Computed values

formula  symmetry  case  functional  result
KPo4Te3  Pm-3m  -  DFT (PBEsol)  formation energy -0.18 eV/atom
Ca1 O6 Sb1 Sr2  P21/c, #14  (110) surface plane  DFT (r2SCAN)  surface energy 0.81 J/m2
Ag1 Pd2 Zn1  P4/mmm, #123  (001) surface plane  DFT (r2SCAN)  surface energy 1.32 J/m2
Al1 Cs1 Ge1 Sn4  I-4m2, #119  (312) surface plane  DFT (r2SCAN)  surface energy 0.47 J/m2
Cu1 Gd2 O6 Ti1  P21/c, #14  -  r2SCAN+U  formation energy -3.10 eV/atom
Co1 Cu1 Ni6  Fm-3m, #225  -  DFT (r2SCAN)  largest atomic moment 2.08 μB; magnetisation 0.80 T; size of the spin polarisation at Fermi level 69 %; lead of parallel spins over the best other order 64 meV per magnetic atom
2H-LiTaSe2  -  -  hybrid DFT (HSE06)  computed band gap 1.14 eV
BaSn5S6  P21  -  r2SCAN+rVV10  net magnetic moment 0.00 μB/atom
CsCuWO4  F-43m  -  r2SCAN+U  volume 23.1 Å³/atom
Sr4PtBi2  I-42d  temperature: 900, bands: hse06, carriers: electrons, doping: 19  r2SCAN's bands fitted to HSE06's (with spin-orbit coupling)  band gap of the bands used, in HSE06 with spin-orbit coupling 0.63 eV
Ge1 Pb1 Sn2 Te4  Cm, #8  temperature: 600, carriers: electrons, doping: 19  DFT (r2SCAN)  mobility of electrons at 600 K by AMSET along the second-best axis 152 cm²/(V s); share of polar phonons in the pure crystal's scattering of electrons at 600 K 82 %; rate at which polar phonons scatter electrons in the pure crystal at 600 K 44.4 per ps; mobility with 10¹⁹ electrons per cm³ at 600 K by AMSET 161 cm²/(V s); conductivity with 10¹⁹ electrons per cm³ at 600 K by AMSET 263 S/cm; peak power factor with electrons at 600 K by AMSET along the best axis 37.1 μW/(cm K²)
Be1 N1 O2 P1  Cc, #9  temperature: 300  DFT (r2SCAN)  lattice thermal conductivity along c at 300 K by the Boltzmann equation in r2SCAN 56.10 W/(m K)
Al4 Mg1 N10 Ti5  P3m1, #156  spin-orbit: if heavy  anisotropic Eliashberg theory in r2SCAN  superconducting temperature by anisotropic Eliashberg theory in r2SCAN, with any correction for spin-orbit coupling 19.0 K
orthorhombic potassium aluminate  -  temperature: 300, mass of: K, mass: 85.5  Boltzmann equation in PET-MAD, on a structure that the potential relaxed and DFT didn't, with K's mass set to 85.5  mean lattice thermal conductivity at 300 K by the Boltzmann equation in a learned potential, with one element's mass changed 1.71 W/(m K); lattice thermal conductivity in its best direction at 300 K by the Boltzmann equation in a learned potential, with one element's mass changed 1.89 W/(m K); lattice thermal conductivity in its worst direction at 300 K by the Boltzmann equation in a learned potential, with one element's mass changed 1.62 W/(m K); ratio of the best direction's lattice thermal conductivity to the worst's at 300 K by the Boltzmann equation in a learned potential, with one element's mass changed 1.17; mean lattice thermal conductivity with one isotope of each element at 300 K by the Boltzmann equation in a learned potential, with one element's mass changed 1.71 W/(m K); mean width of the phonons, as a share of their frequency, at 300 K by the Boltzmann equation in a learned potential, with one element's mass changed 5.27 %
C1 N5 Na3  Pm-3m, #221  -  SCAN  density 2.08 g/cm³
Hg1 Mg2 Te3  I-4m2, #119  -  r2SCAN+rVV10  net magnetic moment 0.00 μB/atom
Ca4 N8 Nb1 Ta3  R-3m, #166  -  anisotropic Eliashberg theory in PBEsol  superconducting temperature by anisotropic Eliashberg theory 12.2 K
Ca1 Cu1 H1 O5 V1  P212121, #19  -  DFT (r2SCAN)  bulk modulus 87 GPa
Li3 O1  R-3c, #167  -  DFT (r2SCAN)  computed band gap 0.00 eV
BaTi6O13 (barium hexatitanate)  P-1, #2  -  DFT (r2SCAN)  density 4.56 g/cm³; energy above competing phases 1 meV/atom; cohesive energy 6.72 eV/atom
Ga4 K1 O8 Rb3  P212121, #19  -  hybrid DFT (HSE06)  computed band gap 4.87 eV
As3 In5 Se3  Pmm2, #25  -  HSE06 with spin-orbit coupling where it matters, over all directions  mean electron effective mass 0.10 m_e
I1 In1 S4 Sb2  C2/m, #12  -  r2SCAN+rVV10  volume 25.5 Å³/atom
Th2SnN2  I4/mmm  -  r2SCAN+rVV10  largest atomic moment 0.08 μB; magnetisation 0.02 T; size of the spin polarisation at Fermi level 43 %